Simulation summary

Compound  Case  Functional  Remark  Surface excess stress per side of the slab, parallel to the 5.01 Å cell axis (negative if compressive) [N/m]  Excess stress per surface transverse to the 5.01 Å cell edge (positive values tensile) [N/m]  Excess shear stress per face along the 5.01 Å cell edge (absolute value) [N/m]
free-standing HfO₂ slab (parent phase: polar orthorhombic Pca21, orientation: (101), cation layers: 8)  without surface passivation, polar axis along [001]  r²SCAN+rVV10  not checked against measurements; includes the effect of the field from its faces' net charge; it may have no barrier to the lower form; only metastable  -3.12  2.71  0.11